First-principles data

Formula, Symmetry, Case, Functional, Remark, Result
SrTiIr, P4/nmm, "(100) surface, 4.3 Å film", PBEsol+DMFT, -, theoretical band-gap energy 0.00 eV
SrGeN2, P21/c, -, optB88-vdW, doubtful, hole effective mass (harmonic mean over directions) 1.985 m0
tetragonal intermetallic Fe2Pd5Pt, I4/mmm, -, PBEsol, -, crystal density 12.40 g/cc; mean distance to the closest neighbouring atom 2.703 Å; unit-cell parameter a 5.405 Å; lattice parameter c 7.687 Å; average distance from Pd to its 12 nearest neighbors 2.708 Å; average distance from Pt to its 12 nearest neighbors 2.708 Å
tetragonal intermetallic FePtNi2, P4/mmm, -, PBEsol, -, N(E) within ~0.4 eV of E_F 0.931 states/eV per atom; spin polarization P close to the Fermi level -54.05 %; highest spin magnetic moment among all atomic sites 3.036 Bohr magnetons
y-yttrium pyrosilicate, -, "lanthanum atom occupying an yttrium lattice site, 1 in 8", HSE06, -, substitution energy 0.38 eV
monoclinic GeSi7C2, Cm, -, HSE06, -, theoretical band-gap energy 0.00 eV
monoclinic titanium zinc oxide (Ti2ZnO), P2_1/m, "neutral titanium self-interstitial, 32-atom cell", r2SCAN, -, largest displacement of a host atom 1.043 Å
VW3Cr4, P4/mmm, -, SevenNet-l3i5 (machine-learned potential), -, formation energy per atom -0.06 eV atom⁻¹
hexagonal intermetallic TiTaAl, P6_3/mmc, -, EAM (force field), -, modulus of rigidity (Hill average) 26.53 GPa; polycrystalline Young's modulus (Hill) 73.82 GPa; elastic stiffness coefficient c11 157.9 GPa; elastic stiffness coefficient c12 94.28 GPa; elastic stiffness coefficient c13 70.59 GPa; elastic stiffness coefficient c33 236.8 GPa
trigonal chromium disulfide (CrS2), P-3m1, -, vdW-DF-cx, -, N(E) within ~0.4 eV of E_F 0.879 states/eV per atom
tetragonal intermetallic Y2PdGa, P4/mmm, "germanium atom occupying a gallium lattice site, 1 in 8", r2SCAN+SOC, doubtful: it includes the strain energy of another functional's geometry, substitution energy -0.28 eV
Ba2PdAu6Si, R-3m, "neutral Ba interstitial, 30-atom cell", PBEsol, -, N(E) within ~0.4 eV of E_F 0.408 states/eV per atom
orthorhombic hafnium zirconium titanium nitride (HfZr2Ti5N4), Pmm2, -, SCAN+rVV10, -, N(E) within ~0.4 eV of E_F 0.491 states/eV per atom
tetragonal yttrium nickel zinc arsenide (Y2Ni4ZnAs3), P-4m2, -, r2SCAN-L, -, N(E) within ~0.4 eV of E_F 0.556 states/eV per atom
tetragonal intermetallic MoPt3Cu2, P4/mmm, "(101) slab, 8.0 Å film", SevenNet-0 (machine-learned potential), -, surface energy 1.84 J m-2
FePd3, R-3m, "(11-20) surface, 5.4 Å film", r2SCAN, -, mean distance to the closest neighbouring atom 2.551 Å; distance between the top and bottom atomic planes of the slab 4.028 Å; shortest interatomic contact 2.469 Å